Within r2SCAN with the coupling to phonons, YBeBr (P-3m1) is found to have a Sommerfeld constant γ from r2SCAN of 6.53 mJ/(mol K²). K3PdF5 (Pnma) was studied in r2SCAN+rVV10, where its enthalpy of formation equals -2.5 eV atom⁻¹. ZrO2 (Pnma) was studied in r2SCAN+rVV10, where its compression modulus equals 173 GPa. In the lab, it shows a bulk modulus of 332 GPa (cotunnite, high-pressure phase). Within HSE06, (H3O)GeCl3 (R3) is found to have a calculated VBM–CBM gap of 4.9 eV.